Simulation summary

compound & symmetry & case & functional & remark & result \\
\hline
quartz (silica) & P3221 & Vac_O-Hf_Si, spin magnetic moments of 1 and 0 μB in charge states +1 and 0, respectively & DD-r2SCAN & one charge is never the lowest (negative U); such values missed their lab check & relaxation energy (charge +1, from the geometry of charge 0) 1.55 eV; Huang Rhys factor (charge +1, from the geometry of charge 0) 38; effective phonon energy (charge +1, along the +1/0 configuration coordinate) 34 meV; relaxation energy (charge 0, from the geometry of charge +1) 1.69 eV; Huang Rhys factor (charge 0, from the geometry of charge +1) 34; effective phonon energy (charge 0, along the +1/0 configuration coordinate) 43 meV \\
monoclinic hafnium oxide & P21/c & Cd_Hf center, spin magnetic moments of 1 and 0 μB in charge states -1 and -2, respectively & r2SCAN & one charge is never the lowest (negative U); from an extrapolated curve; such values missed their lab check & relaxation energy (charge -1, from the geometry of charge -2) 0.63 eV; Huang Rhys factor (charge -1, from the geometry of charge -2) 19 \\
β-Si3N4 & P63/m & C on Si's site next to interstitial H, net spin 1 μB at charge -2 and 0 μB at charge -3, in a metastable form at charge -3 & r2SCAN & it has rearranged away from the named sites; one charge is never the lowest (negative U); such values missed their lab check & relaxation energy (charge -2, from the geometry of charge -3) 1.73 eV; Huang Rhys factor (charge -2, from the geometry of charge -3) 32; effective phonon energy (charge -2, along the -2/-3 configuration coordinate) 49 meV; relaxation energy (charge -3, from the geometry of charge -2) 1.81 eV; Huang Rhys factor (charge -3, from the geometry of charge -2) 23; effective phonon energy (charge -3, along the -2/-3 configuration coordinate) 76 meV \\
diamond cubic Si & Fd-3m & Pt on Si's site next to interstitial Na, net spin 1 μB at charge 0 and 0 μB at charge -1 & DD-r2SCAN & the spin is unsure; such values missed their lab check & relaxation energy (charge 0, from the geometry of charge -1) 0.14 eV; Huang Rhys factor (charge 0, from the geometry of charge -1) 7.1; effective phonon energy (charge 0, along the 0/-1 configuration coordinate) 19 meV; relaxation energy (charge -1, from the geometry of charge 0) 0.12 eV; Huang Rhys factor (charge -1, from the geometry of charge 0) 6.7; effective phonon energy (charge -1, along the 0/-1 configuration coordinate) 18 meV \\
4H-silicon carbide & - & Co_Si center, Si(h) site, total magnetization 3 μ_B (q = 0) and 4 μ_B (q = -1), metastable structure at q = 0 & HSE06 & the spin is unsure; such values missed their lab check & relaxation energy (charge 0, from the geometry of charge -1) 0.27 eV; Huang Rhys factor (charge 0, from the geometry of charge -1) 4.0; effective phonon energy (charge 0, along the 0/-1 configuration coordinate) 56 meV; relaxation energy (charge -1, from the geometry of charge 0) 0.29 eV; Huang Rhys factor (charge -1, from the geometry of charge 0) 4.0; effective phonon energy (charge -1, along the 0/-1 configuration coordinate) 60 meV \\